* theta-TaN (P-6m2), r2SCAN structure: r2SCAN with spin–orbit coupling + Boltzmann transport with a constant mean free path (remark: the same calculation in r2SCAN missed its lab check; its Fermi surface is small, so slight doping could change this greatly) ordinary weak-field Hall coefficient at 295 K (negative if electron-like) (field along a) 748 ×10⁻¹⁰ m³/C, ordinary weak-field Hall coefficient at 295 K (negative if electron-like) (field along c) 487 ×10⁻¹⁰ m³/C, ordinary weak-field Hall coefficient at 295 K (negative if electron-like) (averaged over directions) 661 ×10⁻¹⁰ m³/C
* reaction of [TaCl(OH)₄(H₂O)] with H⁺ and Cl⁻ in water to give [TaCl₂(OH)₃(H₂O)] and H₂O: r2SCAN-D4/SMD//B3LYP-D4 with 12 explicit outer waters (remark: not checked against measurements, and ωB97M-V/SMD's mean absolute error on binding constants is 1.8 log units) log10 of the equilibrium constant at 25 °C -5.8
* NbCl3 adsorbed on Si-terminated NbSi2(10-12): optB88-vdW//rev-vdW-DF2 (remark: the same calculation in rev-vdW-DF2 missed its lab check on binding energies; the surface itself rearranges) harmonic free energy of adsorption at 10 Pa (200 °C) -2.71 eV, harmonic free energy of adsorption at 10 Pa (300 °C) -2.41 eV, harmonic free energy of adsorption at 10 Pa (400 °C) -2.11 eV
* wurtzite AlN alloyed with Dy at 4.17% of the cation sites, stress-free, one quasi-random Al46Dy2N48 cell, lowest unconstrained path found for polarization reversal in 48 formula units: HSE06 on r2SCAN+rVV10 geometries (remark: 4f levels left out) calculated band gap (at the transition state) 4.83 eV
* β-Si₃N₄ (P6₃/m), vacancy–O defect pair (V_Si–O_N), charge -3, on the N site with 3 Si at 1.73 Å, atom: Si with 1 O at 1.63 Å and 3 N at 1.72 to 1.75 Å, 1.6 Å from the defect: HSE06 ΔSCF on r2SCAN geometries (remark: such values missed their lab check; the frozen core may make Si's shifts 10 to 20% too large) core-level Si 2p binding-energy shift (relative to the perfect crystal) -0.96 eV
* amorphous Ga-Zn mixed oxide with a molar Ga-to-Zn ratio of 1:5, Zn atom (bonded to 4 O; 3.86 Å from the defect) at an O vacancy (charge +2; the missing O was bonded to 4 Zn; nearest metals Zn at 2.4 Å, Zn at 2.5 Å, Zn at 2.5 Å, Zn at 2.7 Å and Zn at 3.6 Å): DFT-r2SCAN (remark: not checked against measurements; a learned potential made the glass; without the cell's charged background, about 0.2 eV higher per unit of positive charge; with the core hole its sign may differ) initial-state Zn 1s binding-energy shift (relative to its element's mean in the defect-free film) 0.04 eV, initial-state Zn 1s binding-energy shift (relative to the same atom without the defect) -0.06 eV
* monoclinic HfO₂ (P2₁/c), Ni at an interstitial site, charge +3, spin 1/2, about C1 symmetry, nucleus: O with 4 Hf at 2.15 to 2.27 Å, 2.62 Å from the atom with the most spin: DFT-HSE06 principal ¹⁷O hyperfine value (smallest in size) -6.96 MHz, principal ¹⁷O hyperfine value (middle in size) -7.05 MHz, principal ¹⁷O hyperfine value (largest in size) -33.5 MHz, core-polarization part of the isotropic ¹⁷O hyperfine coupling 7.04 MHz
* the aqueous equilibrium C2H5O7P2³⁻ ⇌ C2H4O7P2⁴⁻ + H⁺, ligand, in any protonation state: 1-hydroxyethane-1,1-diphosphonate: PBE0-D3(BJ)/SMD//B3LYP-D4 with 12 explicit outer waters (remark: the method's mean absolute error on like measurements is 1.6 log units) pKa at 25 °C 11.3
* a free-standing (-101) film of 8 cation layers cut from monoclinic (P21/c) Hf0.5Zr0.5O2, Hf and Zr in alternate planes, with 2 × (O replaced by 2 F) on each face per 35 Å² cell: r2SCAN+rVV10 (remark: not checked against measurements) mean bond length of F bound to 1 cation (at the surface) 1.90 Å, mean Bader charge of F bound to 1 cation (at the surface) -0.68 e, mean bond length of F bound to 2 cations (at the surface) 2.09 Å, mean Bader charge of F bound to 2 cations (at the surface) -0.73 e, mean bond length of F bound to 3 cations (at the surface) 2.25 Å, mean Bader charge of F bound to 3 cations (at the surface) -0.78 e
* clean TiN(100), reaction HfCl4 → HfCl3* + Cl* at a full inhibitor layer of ethanol (bound by EtOH → C2H5O* + ½ H2; 6.7 per nm²), 1.78 nm² cell, gas at 10 Pa: transition-state theory on optB88-vdW//r2SCAN+rVV10 (remark: not checked against measurements; from a constrained structure, not a true saddle; the top may be a constrained point on the way into the layer; with estimated vibrations) log10 of the net rate per site in s⁻¹, ignoring competing reactions (150 °C) -12.2, log10 of the net rate per site in s⁻¹, ignoring competing reactions (250 °C) -9.9, log10 of the net rate per site in s⁻¹, ignoring competing reactions (350 °C) -9.3
* indium and tantalum co-doped tetragonal-phase HfO₂ (P42/nmc), at 12.5% and 12.5% of cation sites, respectively, stress-free, one quasi-random Hf24In4Ta4O64 cell: r2SCAN+rVV10 (remark: the tetragonal cell is distorted, and is tetragonal only on average) effective coordination number of In 5.8, mean bond length of In 2.165 Å, effective coordination number of Hf 6.5, mean bond length of Hf 2.127 Å, effective coordination number of Ta 5.5, mean bond length of Ta 1.989 Å
* 4H-SiC, C–C defect pair (Cᵢ–C_Si), 4H polytype, charge +2, Cs symmetry, local vibrational mode: the highest of 5, shared by the defect's C and C: RPBE at r2SCAN's lattice harmonic wavenumber 1407 cm-1